With HSE06, we obtain for Ga<sub>5</sub>InSr<sub>4</sub>Si<sub>2</sub> in Imm2 a volume of 26.0 Å³ per atom. Calculations on Sn<sub>2</sub>InZr in P4/mmm with PBEsol yield a resistivity times mean free path, ρλ (mean over directions) of 9.538 10⁻¹⁶ Ω m², a resistivity times mean free path, ρλ (in the basal plane) of 9.735 10⁻¹⁶ Ω m², a resistivity times mean free path, ρλ (along c) of 9.169 10⁻¹⁶ Ω m² and a Poisson's ratio (Hill average) of 0.374. With PET-OMAD-S+D3(BJ) (machine-learned potential), we obtain for Li<sub>4</sub>SSe in R-3m a bulk modulus of 41 GPa. With PBEsol, we obtain for GePtO<sub>4</sub> in I4<sub>1</sub>md a lowest optical phonon at the zone centre (negative if imaginary) of -31.70 cm⁻¹.